Calculated properties

When vanadyl phosphate (space group P4/n) is calculated with r2SCAN+rVV10, the Bader volume averaged over V sites is 6.6 Å^3, the Bader volume averaged over P sites is 2.7 Å^3 and the Bader volume averaged over O sites is 13.4 Å^3.

We ran r2SCAN on Fe₈VHf₃ (space group R3m) and found that its Bader volume averaged over Hf sites is 14.2 Å^3, its Bader volume averaged over V sites is 12.7 Å^3 and its Bader volume averaged over Fe sites is 14.2 Å^3.

When Ru₃La₂B₅ (space group C2) is calculated with r2SCAN, the Bader volume averaged over La sites is 21.6 Å^3, the Bader volume averaged over Ru sites is 17.3 Å^3 and the Bader volume averaged over B sites is 9.9 Å^3.

We ran r2SCAN on Ga₄ZnPt₃Y₂ (space group P4̄m2) and found that its Bader volume averaged over Y sites is 15.8 Å^3, its Bader volume averaged over Pt sites is 25.5 Å^3, its Bader volume averaged over Zn sites is 15.2 Å^3 and its Bader volume averaged over Ga sites is 15.0 Å^3.